With transition-state theory on r²SCAN+rVV10, we obtain for tris(cyclopentadienyl)lanthanum adsorbed on amorphous HfO2 with 6.7 OH per nm² (1.19 nm² cell) (remark: not checked against measurements; one patch of a glass that a learned potential made) an Arrhenius activation energy Ea,des for desorption of the intact molecule, T = 250 °C of 1.51 eV, a base-10 logarithm of the Arrhenius A factor for non-dissociative desorption in s⁻¹ at 250 °C of 18.6, a log10 of the first-order rate constant for molecular desorption in s⁻¹ at 150 °C of 0.6, a log10 of the first-order rate constant for molecular desorption in s⁻¹ at 250 °C of 4.0, a log10 of the first-order rate constant for molecular desorption in s⁻¹ at 350 °C of 6.4 and a log10 of the first-order rate constant for molecular desorption in s⁻¹ at 450 °C of 8.0.